DFT results

compound; symmetry; method; result
Ba₃Ga₁₀GeO₂₀; No. 12; r2SCAN; "nearest-neighbour bond length d(Ga–O) 1.81 Å; nearest-neighbour bond length d(Ge–O) 1.87 Å; nearest-neighbour bond length d(Ba–O) 2.63 Å"
Sr₂PdPt₄Ga₃ intermetallic; No. 115; r2SCAN; "nearest-neighbour bond length d(Pt–Ga) 2.46 Å; nearest-neighbour bond length d(Pd–Pt) 2.66 Å; nearest-neighbour bond length d(Sr–Pt) 3.16 Å"
TaNbV4; F-43m; r2SCAN; "shortest V–V bond length 2.51 Å; nearest-neighbour bond length d(Nb–V) 2.95 Å; nearest-neighbour bond length d(Ta–V) 2.95 Å"
La₄IrPS₂; No. 10; r2SCAN+rVV10; "nearest-neighbour bond length d(La–Ir) 2.83 Å; nearest-neighbour bond length d(La–P) 2.94 Å; nearest-neighbour bond length d(La–S) 2.97 Å"
Ni2PdGe; P4/mmm; r2SCAN; "nearest-neighbour bond length d(Ni–Ge) 2.59 Å; nearest-neighbour bond length d(Ni–Pd) 2.59 Å"
MgPd₂Zn₃ intermetallic; No. 12; r2SCAN; "nearest-neighbour bond length d(Pd–Zn) 2.58 Å; nearest-neighbour bond length d(Mg–Pd) 2.69 Å"
TiW intermetallic; No. 51; r2SCAN; "shortest W–W bond length 2.69 Å; nearest-neighbour bond length d(Ti–W) 2.70 Å"
calcium gold telluride (Ca₂AuTe); No. 63; r2SCAN+rVV10; "shortest Au–Au bond length 2.85 Å; nearest-neighbour bond length d(Ca–Te) 3.05 Å"
In4Ga2Bi3; P-1; r2SCAN+rVV10; "nearest-neighbour bond length d(Ga–Bi) 2.92 Å; nearest-neighbour bond length d(In–Ga) 2.92 Å; nearest-neighbour bond length d(In–Bi) 3.23 Å"
Mg4SnSi; R-3m; r2SCAN; "nearest-neighbour bond length d(Mg–Si) 2.75 Å; nearest-neighbour bond length d(Mg–Sn) 2.87 Å"
La₂Pt₄InGa₃ intermetallic; No. 115; r2SCAN; "nearest-neighbour bond length d(Pt–Ga) 2.48 Å; nearest-neighbour bond length d(Pt–In) 2.68 Å; nearest-neighbour bond length d(La–Pt) 3.31 Å"
Rb6CrP4; P63mc; r2SCAN+rVV10; "nearest-neighbour bond length d(Cr–P) 2.19 Å; nearest-neighbour bond length d(Rb–P) 3.32 Å"
ZnRe2O8; P-3m1; r2SCAN+rVV10; "nearest-neighbour bond length d(Re–O) 1.71 Å; nearest-neighbour bond length d(Zn–O) 2.04 Å"
CaNi2Al; P63/mmc; r2SCAN; "nearest-neighbour bond length d(Ni–Al) 2.40 Å; nearest-neighbour bond length d(Ca–Ni) 2.80 Å"
Ba₂Mn(AsO₄)₂; No. 14; r2SCAN+U; "nearest-neighbour bond length d(As–O) 1.67 Å; nearest-neighbour bond length d(Mn–O) 2.12 Å; nearest-neighbour bond length d(Ba–O) 2.66 Å"
NbMnRu₂ intermetallic; No. 225; r2SCAN; "nearest-neighbour bond length d(Mn–Ru) 2.68 Å; nearest-neighbour bond length d(Nb–Ru) 2.68 Å"
copper zinc tungsten oxide (Cu₃ZnW₄O₁₆); No. 1; r2SCAN+U; "nearest-neighbour bond length d(W–O) 1.77 Å; nearest-neighbour bond length d(Cu–O) 1.95 Å; nearest-neighbour bond length d(Zn–O) 2.00 Å"
cerium plutonium oxide (Ce₃Pu₂O₉); No. 119; r2SCAN+U; "nearest-neighbour bond length d(Pu–O) 2.22 Å; nearest-neighbour bond length d(Ce–O) 2.31 Å"
Sc8IrAu2; C2/m; r2SCAN; "nearest-neighbour bond length d(Sc–Ir) 2.69 Å; nearest-neighbour bond length d(Sc–Au) 2.70 Å"
mercury tantalum fluoride (Hg₂TaF₆); No. 65; r2SCAN+rVV10; "nearest-neighbour bond length d(Ta–F) 1.90 Å; shortest Hg–Hg bond length 2.72 Å"
rubidium thallium plutonium oxide (Rb₂Tl₃PuO₆); No. 12; r2SCAN+U; "nearest-neighbour bond length d(Pu–O) 1.94 Å; nearest-neighbour bond length d(Tl–O) 2.46 Å; nearest-neighbour bond length d(Rb–O) 2.80 Å"
ZrTiNi₄ intermetallic; No. 216; r2SCAN; "shortest Ni–Ni bond length 2.39 Å; nearest-neighbour bond length d(Ti–Ni) 2.81 Å; nearest-neighbour bond length d(Zr–Ni) 2.81 Å"
lithium tungsten oxide (Li₃WO₄); No. 2; r2SCAN+U; "nearest-neighbour bond length d(W–O) 1.84 Å; nearest-neighbour bond length d(Li–O) 1.96 Å"
Mo₂Pd₆Ag intermetallic; No. 187; r2SCAN; "shortest Pd–Pd bond length 2.65 Å; nearest-neighbour bond length d(Mo–Pd) 2.69 Å; shortest Ag–Ag bond length 2.79 Å"